DFT results

* In2GaAl2P3Sb2 (Cm): hybrid DFT (HSE06) E_form -0.4 eV atom⁻¹
* intermetallic SrAuZnGa (#160): BEEF-vdW E_form -0.4 eV atom⁻¹
* intermetallic BaMgAg2 (#166): DFT (r2SCAN) E_form -0.2 eV atom⁻¹
* sodium hydrosulfide (NaHS) (#11): RPA@r2SCAN E_form -0.9 eV atom⁻¹; vs observed: NaHS (R-3m): formation enthalpy -56.5 kcal/mol (298 K)
* Co2CuSi2 (P4/mbm): DFT (PBEsol) E_form -0.5 eV atom⁻¹
* MgAg3 (P63/mmc): DFT (PBEsol) E_form -0.2 eV atom⁻¹
* intermetallic Pd5Pb7 (#107): optB88-vdW (remark: doubtful: it includes the strain energy of another functional's geometry) E_form -0.2 eV atom⁻¹
* NbTi4S5Se5 (#156): DFT (r2SCAN) (remark: doubtful: it includes the strain energy of another functional's geometry) E_form -1.3 eV atom⁻¹
* inverse Heusler GaNiFe2: r2SCAN+rVV10 E_form -0.2 eV atom⁻¹
* Zn2Mg2Na4SbAs3 (#42): PET-OMAD-S (machine-learned potential) E_form -0.3 eV atom⁻¹
* Rb2SiCl6 (#225): PET-OMat-S (machine-learned potential) E_form -1.7 eV atom⁻¹
* K2AcLaO4 (P2/m): DFT (r2SCAN) E_form -2.8 eV atom⁻¹
* lead aluminum tin oxide PbAl2SnO6 (#38): hybrid DFT (HSE06) (remark: doubtful: it includes the strain energy of another functional's geometry) E_form -2.1 eV atom⁻¹
* K2CdSiO4 (I-4): DFT (LDA) E_form -2.3 eV atom⁻¹
* YSc2In3S6 (C2/m): SevenNet-0 (machine-learned potential) E_form -1.4 eV atom⁻¹
* intermetallic LaAg5 (#216): DFT (r2SCAN) E_form -0.2 eV atom⁻¹
* platinum aluminum silicide PtAl4Si (#123): DFT (r2SCAN) E_form -0.5 eV atom⁻¹
* Pb2BO3Br (#150): DFT (r2SCAN) E_form -1.8 eV atom⁻¹
* intermetallic NdNi4Cd (#216): MACE-MPA-0 (machine-learned potential) E_form -0.3 eV atom⁻¹
* magnesium zinc cadmium oxide Mg2ZnCd2O5 (#44): r2SCAN+rVV10 E_form -1.9 eV atom⁻¹
* rubidium cesium sulfide RbCsS (#129): DFT (LDA) (remark: doubtful: it includes the strain energy of another functional's geometry) E_form -1.1 eV atom⁻¹
* Rb2SF4Br2 (#139): DFT (r2SCAN) E_form -1.8 eV atom⁻¹
* Zr5SiN8 (#166): DFT (PBEsol) E_form -1.4 eV atom⁻¹
* pentacopper silicide (Cu5Si) (#155): PET-OMat-S (machine-learned potential) E_form -0.1 eV atom⁻¹
* intermetallic Nb2W5 (#166): hybrid DFT (HSE06) E_form -0.1 eV atom⁻¹
* potassium tantalum niobium oxide K2TaNbO6 (#8): DFT (r2SCAN) (remark: doubtful: it includes the strain energy of another functional's geometry) E_form -2.9 eV atom⁻¹
* Ga5N2AsSb2 (R3m): DFT (LDA) (remark: doubtful: it includes the strain energy of another functional's geometry) E_form 0.0 eV atom⁻¹
* intermetallic LaGa6Al (#123): BEEF-vdW E_form -0.3 eV atom⁻¹
* PtZrSe2Te2 (#156): PET-OMat-S (machine-learned potential) (remark: doubtful: it includes the strain energy of another functional's geometry) E_form -0.7 eV atom⁻¹
* magnesium zinc oxide Mg2ZnO3 (#71): vdW-DF-cx E_form -2.0 eV atom⁻¹
* NbTi3CN3 (#25): DFT (LDA) (remark: doubtful: it includes the strain energy of another functional's geometry) E_form -1.9 eV atom⁻¹
* A15 SnMo3 (#223): hybrid DFT (HSE06) (remark: doubtful: it includes the strain energy of another functional's geometry) E_form 0.1 eV atom⁻¹